Calculated properties

r2SCAN + SOC predicts that negative charge carriers (e⁻) in sulvanite-type copper vanadium selenide (remark: The undoped crystal's own electrons and holes change the coefficient by 10 μV/K or more up to 10¹⁹ per cm³ at 900 K, and the second set's often at heavier doping and lower temperature too. Those values, of which some even have their sign reversed, hang on the gap, and on giving electrons and holes the same relaxation time. r2SCAN usually makes a gap too narrow. HSE06 gives these bands a gap of 1.69 eV) has a Seebeck coefficient at 300 K (doping 1e+18 per cm³) of -672 μV/K, a Seebeck coefficient at 300 K (doping 1e+19 per cm³) of -474 μV/K, a Seebeck coefficient at 300 K (doping 1e+20 per cm³) of -280 μV/K and a Seebeck coefficient at 300 K (doping 1e+21 per cm³) of -115 μV/K.
r2SCAN + SOC gives electrons in Mg3ZnO4 in Cm a Seebeck coefficient at 300 K (doping 1e+18 per cm³) of -352 μV/K, a Seebeck coefficient at 300 K (doping 1e+19 per cm³) of -168 μV/K and a Seebeck coefficient at 300 K (doping 1e+20 per cm³) of -48 μV/K.
HSE06 + SOC gives hole transport in Pb3GeO5 in P21 a Seebeck coefficient at 300 K (doping 1e+18 per cm³) of 574 μV/K, a Seebeck coefficient at 300 K (doping 1e+19 per cm³) of 378 μV/K, a Seebeck coefficient at 300 K (doping 1e+20 per cm³) of 194 μV/K and a Seebeck coefficient at 300 K (doping 1e+21 per cm³) of 63 μV/K.
r2SCAN + SOC predicts that hole transport in chalcopyrite-type NaPN2 has a Seebeck coefficient at 300 K (doping 1e+18 per cm³) of 771 μV/K, a Seebeck coefficient at 300 K (doping 1e+19 per cm³) of 573 μV/K, a Seebeck coefficient at 300 K (doping 1e+20 per cm³) of 377 μV/K and a Seebeck coefficient at 300 K (doping 1e+21 per cm³) of 195 μV/K.
HSE06 + SOC gives negative charge carriers (e⁻) in Ba2SrB2O6 in C2/m a Seebeck coefficient at 300 K (doping 1e+18 per cm³) of -438 μV/K, a Seebeck coefficient at 300 K (doping 1e+19 per cm³) of -245 μV/K, a Seebeck coefficient at 300 K (doping 1e+20 per cm³) of -88 μV/K and a Seebeck coefficient at 300 K (doping 1e+21 per cm³) of -22 μV/K.
r2SCAN + SOC predicts that negative charge carriers (e⁻) in ZnCdSeS in P3m1 has a Seebeck coefficient at 300 K (doping 1e+18 per cm³) of -250 μV/K, a Seebeck coefficient at 300 K (doping 1e+19 per cm³) of -92 μV/K and a Seebeck coefficient at 300 K (doping 1e+20 per cm³) of -26 μV/K.
r2SCAN + SOC predicts that electrons in Sr3Ga3TaSi2O14 in P321 has a Seebeck coefficient at 300 K (doping 1e+18 per cm³) of -458 μV/K, a Seebeck coefficient at 300 K (doping 1e+19 per cm³) of -264 μV/K, a Seebeck coefficient at 300 K (doping 1e+20 per cm³) of -107 μV/K and a Seebeck coefficient at 300 K (doping 1e+21 per cm³) of -42 μV/K.
r2SCAN + SOC predicts that holes in Rb2AgNbS4 in Fddd has a Seebeck coefficient at 300 K (doping 1e+18 per cm³) of 644 μV/K, a Seebeck coefficient at 300 K (doping 1e+19 per cm³) of 446 μV/K, a Seebeck coefficient at 300 K (doping 1e+20 per cm³) of 253 μV/K and a Seebeck coefficient at 300 K (doping 1e+21 per cm³) of 96 μV/K.
HSE06 + SOC gives hole transport in AuBS2 in C2/c a Seebeck coefficient at 300 K (doping 1e+18 per cm³) of 511 μV/K, a Seebeck coefficient at 300 K (doping 1e+19 per cm³) of 315 μV/K, a Seebeck coefficient at 300 K (doping 1e+20 per cm³) of 139 μV/K and a Seebeck coefficient at 300 K (doping 1e+21 per cm³) of 34 μV/K.
HSE06 + SOC predicts that holes in Ba6OSe3S2 in C2/m has a Seebeck coefficient at 300 K (doping 1e+18 per cm³) of 492 μV/K, a Seebeck coefficient at 300 K (doping 1e+19 per cm³) of 301 μV/K, a Seebeck coefficient at 300 K (doping 1e+20 per cm³) of 150 μV/K and a Seebeck coefficient at 300 K (doping 1e+21 per cm³) of 72 μV/K.
r2SCAN + SOC predicts that hole transport in Zr2MgO5 in Cmcm has a Seebeck coefficient at 300 K (doping 1e+18 per cm³) of 678 μV/K, a Seebeck coefficient at 300 K (doping 1e+19 per cm³) of 480 μV/K, a Seebeck coefficient at 300 K (doping 1e+20 per cm³) of 284 μV/K and a Seebeck coefficient at 300 K (doping 1e+21 per cm³) of 111 μV/K.
HSE06 + SOC predicts that hole transport in Cu2BaGeSeS3 in P1 has a Seebeck coefficient at 300 K (doping 1e+18 per cm³) of 435 μV/K, a Seebeck coefficient at 300 K (doping 1e+19 per cm³) of 242 μV/K, a Seebeck coefficient at 300 K (doping 1e+20 per cm³) of 85 μV/K and a Seebeck coefficient at 300 K (doping 1e+21 per cm³) of 21 μV/K.
r2SCAN + SOC predicts that negative charge carriers (e⁻) in ZnCu2SiTe2S2 in C2 has a Seebeck coefficient at 300 K (doping 1e+18 per cm³) of -310 μV/K, a Seebeck coefficient at 300 K (doping 1e+19 per cm³) of -166 μV/K, a Seebeck coefficient at 300 K (doping 1e+20 per cm³) of -79 μV/K and a Seebeck coefficient at 300 K (doping 1e+21 per cm³) of -32 μV/K.
HSE06 + SOC gives hole transport in HfNI (hafnium nitride iodide) in R-3m a Seebeck coefficient at 300 K (doping 1e+18 per cm³) of 432 μV/K, a Seebeck coefficient at 300 K (doping 1e+19 per cm³) of 240 μV/K, a Seebeck coefficient at 300 K (doping 1e+20 per cm³) of 85 μV/K and a Seebeck coefficient at 300 K (doping 1e+21 per cm³) of 19 μV/K.
HSE06 + SOC gives electrons in Cu2ZnTiS4 in I-42m a Seebeck coefficient at 300 K (doping 1e+18 per cm³) of -552 μV/K, a Seebeck coefficient at 300 K (doping 1e+19 per cm³) of -355 μV/K, a Seebeck coefficient at 300 K (doping 1e+20 per cm³) of -177 μV/K and a Seebeck coefficient at 300 K (doping 1e+21 per cm³) of -56 μV/K.
HSE06 + SOC gives electrons in Bi2PdO4 in P4/ncc a Seebeck coefficient at 300 K (doping 1e+18 per cm³) of -508 μV/K, a Seebeck coefficient at 300 K (doping 1e+19 per cm³) of -313 μV/K, a Seebeck coefficient at 300 K (doping 1e+20 per cm³) of -137 μV/K and a Seebeck coefficient at 300 K (doping 1e+21 per cm³) of -39 μV/K.